SiH(NMe2)3 adsorbed on bare Ta(110), coverage 0.81 per nm², intact
functional: r²SCAN+rVV10
remark: partly dissociated, with a bond stretched by over 18%; at best metastable, as a reacted form is lower in r2SCAN+rVV10
Bader net charge on the adsorbed molecule or its fragments: -1.09 e
ΔWF on adsorption: -1.27 eV

cyclo[CH2CH2CHCHCH] adsorbed on Rh(100)
functional: rev-vdW-DF2
net adsorbate charge (Bader partitioning of the electron density): -0.04 e
work-function difference between the surface with and without the adsorbate, one adsorbate per 1.16 nm²: -0.86 eV
highest adsorbate normal-mode frequency (harmonic approximation): 3061 1/cm

Ru(acac)3 on Ru(10-15) precovered with 10.6 × 10¹⁴ B atoms/cm², 1.69 nm² cell, acac: acetylacetonate
functional: rev-vdW-DF2
remark: the surface itself rearranges; the program warned about an electronic state; the search may have missed a lower arrangement of the layer
net adsorbate charge (Bader partitioning of the electron density): -0.38 e
adsorption-induced work function shift Δφ: -1.23 eV
highest adsorbate normal-mode frequency (harmonic approximation): 3109 1/cm

atomic C adsorbed on Al/Co-terminated CoAl(110) precovered with 4.4 N per nm², 0.91 nm² cell
functional: rev-vdW-DF2
remark: the program warned about an electronic state
net adsorbate charge (Bader partitioning of the electron density): -1.07 e
adsorption-induced work function shift Δφ: 0.02 eV
highest adsorbate normal-mode frequency (harmonic approximation): 646 1/cm